Computed values

* cubic PuGe3 (Pm-3m, no. 221), Si incorporated on the Ge sublattice (SiGe), 16.7% Si-doped: hybrid DFT (HSE06) (remark: not the ground state; doubtful: the cells may be in different spin or electronic states, so their differences needn't come from the stated change) density of states within about 0.4 eV of the Fermi energy 0.474 states/eV per atom, spin polarization near the Fermi level 9.34 %, total spin magnetic moment of the cell 9.994 μB, maximum local spin moment 4.785 μB
* ilmenite NiTiO3 (R-3), Fe substituting for Ti, 1 in 8: hybrid DFT (HSE06) (remark: not the ground state; doubtful) calculated largest energy gap near the Fermi level 1.912 eV